DFT results

We ran SevenNet-l3i5 (machine-learned potential) on the (0001) surface of Pt1 Rh2 in P-3m1 (19.9 Å thick film) and found that its surface energy per unit area is 1.66 J/m^2.
When a neutral Cs vacancy (next to 4 As, 4 Ca, 4 Cs and 2 P) in Cs2Ca2PAs in P4mm (48-atom cell) is calculated with r²SCAN-L, the calculated widest band gap in the vicinity of the Fermi level is 1.922 eV and the calculated gap between the highest occupied and lowest unoccupied levels is 0.000 eV.
When a neutral gallium-site vacancy (site 3 of 3) in Al2 Ga3 In2 Sb7 in Imm2 (relative to the pure elements, supercell of 28 atoms) is calculated with vdW-DF2, the formation enthalpy is 1.97 eV.
We ran rVV10 on platinum on the gold site (site 1 of 3) in Au3 O6 Sc1 in P-1 (1 out of 9) (remark: doubtful: it includes the strain energy of another functional's geometry) and found that its substitutional energy is -0.62 eV.